DFT results

Q: What does scalar-relativistic LDA give for the isolated neutral In–Hg diatomic system (lowest electronic state found, relative to the separate atoms) (remark: not checked against measurements)?
A: The interaction energy (0.4 Å apart) is 8541.1 eV, the interaction energy (0.45 Å apart) is 5959.4 eV, the interaction energy (0.5 Å apart) is 4303.2 eV, the interaction energy (0.6 Å apart) is 2406.2 eV, the interaction energy (0.7 Å apart) is 1390.3 eV and the interaction energy (0.8 Å apart) is 826.1 eV.

Task: estimate the HSE result for a Crᵢ center in GeSi₃ (space group P-4m2, No. 115) (an ordered alloy, with the pure elements as reservoirs) (remark: a lower state may be missing; a hybrid suits this metal reservoir poorly; not checked against measurements).
Answer: formation energy with Fermi level in mid gap 1.43 eV, most stable charge with Fermi level in mid gap 1 e, formation energy with Fermi level at valence band top (charge +1) 0.97 eV and formation energy with Fermi level at valence band top (charge 0) 1.88 eV

Q: What does B3LYP-D4/C-PCM give for the aqueous cleavage of the Si-O bond of Si(OH)3-OB(OH)3⁻ (a cluster model of borosilicate glass) by F⁻ (3 further explicit waters, etchant at 1 mol/L, associative path) (remark: this method missed its lab check; continuum solvation is poor at so high a charge)?
A: The Gibbs energy rise at 25 °C (between the two points that set ωB97M-V's barrier) is 92.0 kJ/mol.

Q: What does r²SCAN on r²SCAN+rVV10 geometries give for a surface N atom (bonded to 3 Al, and to Si of the adsorbate; level with the adsorbate-free surface's top heavy atom) beside reacted SiH4 (split into SiH3 (on N) and H (on Al)) on bare AlN(10-10) (coverage 1.08 per nm²) (remark: other products may be lower)?
A: The Bader charge of N (ground state) is -2.39 e and the Bader charge of N (with the core hole, counting its charge) is -1.78 e.

Q: What does r²SCAN+rVV10 give for MeCHO adsorbed on Si0.5Ge0.5(100)-(2×1), with one H on each dimer atom (coverage 0.82 per nm², intact) (remark: one random arrangement of the alloy; at best metastable, as a reacted form is lower in r2SCAN+rVV10)?
A: The net Bader charge on the adsorbate is -0.03 e and the vacuum level shift on adsorption is -0.67 eV.

Q: What does r²SCAN give for a freestanding 1.2-nm-thick (100)-oriented thin film of aluminum (space group Fm-3m, No. 225) (6 atomic layers) (remark: this method missed its lab check on elements' work functions)?
A: The work function is 4.32 eV.

Task: estimate the GGA-PBEsol result for the jump of one matrix platinum atom into an adjacent vacant platinum site in platinum silicide (space group Pnma, No. 62) (2.87 Å jump with fractional vector -0.5, 0, 0.12) (remark: not checked against measurements; the crystal distorts easily, so it may depend on the cell).
Answer: energy barrier 2.24 eV

Task: estimate the r²SCAN result for an O atom (bonded to 1 Ga and 3 Zn; 3.86 Å from the defect) at an O vacancy holding one H (charge +1; as H on metal; the missing O was bonded to 2 In and 2 Ga; nearest metals Ga at 1.8 Å, In at 2.1 Å, Ga at 2.3 Å, In at 2.5 Å and In at 3.6 Å) in amorphous InGaZnO₄ generated with a cooling rate of 270 K/ps (remark: not checked against measurements; a learned potential made the glass; without the cell's charged background, about 0.2 eV higher per unit of positive charge; with the core hole its sign may differ).
Answer: initial-state O 1s binding-energy shift (relative to its element's mean in the defect-free film) 0.53 eV and initial-state O 1s binding-energy shift (relative to the same atom without the defect) 0.16 eV